rev-vdW-DF2 predicts that a 2D sheet of trigonal Ge2Sb2Se5 (space group P-3m1) (2-layer-thick film) has an electron affinity χ of 4.90 eV.
GGA-PBEsol gives rock-salt ScN (space group Fm-3m) a longitudinal wave velocity of the polycrystalline aggregate of 9.882 km/s, a v_t (polycrystal) of 6.152 km/s and a Debye temperature derived from elastic moduli of 902.8 K. As measured, it has a Debye temperature of 721 K.